Computed values

crystal	symmetry	functional	remark	highest optical phonon frequency at Γ [cm-1]
orthorhombic MoTi2TaP4	Pmm2	PET-OMat-S (machine-learned potential)	without LO-TO splitting	395
InAl3N2As2	P3m1	LDA	without LO-TO splitting	677